crystal, system, method, remark, result
Σ57 (227)[1-10] symmetric tilt grain boundary in fcc Rh, -, LAK + Landauer transport, the same calculation in r2SCAN missed its lab check; may include another fault beside the boundary, "resistance-area product 0.316 fΩ m²; average electron reflection coefficient 43.0 %; area-normalised Landauer conductance, G/A 1.362 ×10¹⁵ S/m²"
fcc Rh(111) / Rh2Si-terminated MnP-type RhSi(101) junction, "listed from the bottom up, matched at 12:3 surface cells, strained by up to 2.4%, close-packed rows parallel", PBEsol + Landauer transport, "the same calculation in r2SCAN missed its lab check on sharp joins of pure metals; an idealized interface; may not be converged; sensitive to the cell, as the crystal has few channels", "resistance-area product 5.53 fΩ m²; mean reflection coefficient for electrons arriving from the bottom Rh layer 94.5 %; R̄ for electrons incident from the upper RhSi 37.6 %; area-normalised Landauer conductance, G/A 0.1195 ×10¹⁵ S/m²"
[1-100]-tilt symmetric grain boundary on (22-45) in hcp-Ru, -, PBEsol + Landauer transport, the same calculation in r2SCAN missed its lab check, "resistance-area product 0.602 fΩ m²; average electron reflection coefficient 50.7 %; area-normalised Landauer conductance, G/A 0.8430 ×10¹⁵ S/m²"
hcp-Ru(0001)/CrB-type-ZrAl(001) interface, "listed from the bottom up, matched at 8:3 surface cells, strained by up to 2.8%, each crystal's close-packed rows turned from the last one's by 9°", PBEsol + Landauer transport, the same calculation in r2SCAN missed its lab check on sharp joins of pure metals; an idealized interface, "resistance-area product 2.54 fΩ m²; mean reflection coefficient for electrons arriving from the bottom Ru layer 85.3 %; R̄ for electrons incident from the upper ZrAl 37.5 %; area-normalised Landauer conductance, G/A 0.2417 ×10¹⁵ S/m²"